With r²SCAN, we obtain for Ga5InMg6 (Immm) a Re(ε) at 633 nm of -9.6 and an optical dielectric constant (imaginary part, 633 nm) of 18.

Calculations on TiInPdTe3 (P2_1/m) with r²SCAN+rVV10 yield a Re(ε) at 633 nm of 8.0 and an optical dielectric constant (imaginary part, 633 nm) of 19.

With r²SCAN, we obtain for Ir3ZrSc2 (P4/mmm) a Re(ε) at 633 nm of -4.8 and an optical dielectric constant (imaginary part, 633 nm) of 17.

Calculations on GaInAu6Ba2 (C2/m) with r²SCAN yield a Re(ε) at 633 nm of -8.3 and an optical dielectric constant (imaginary part, 633 nm) of 16.

With r²SCAN, we obtain for GaZnScLa (F-43m) a Re(ε) at 633 nm of -2.6 and an optical dielectric constant (imaginary part, 633 nm) of 24.

With r²SCAN, we obtain for Rh2LaAsP (P4/nmm) a Re(ε) at 633 nm of 0.66 and an optical dielectric constant (imaginary part, 633 nm) of 15.

With r²SCAN, we obtain for GaRhNb2 (Pmmm) a Re(ε) at 633 nm of 0.77 and an optical dielectric constant (imaginary part, 633 nm) of 26.

With r²SCAN, we obtain for Zn2GaAl8 (C2/m) a Re(ε) at 633 nm of -49 and an optical dielectric constant (imaginary part, 633 nm) of 40.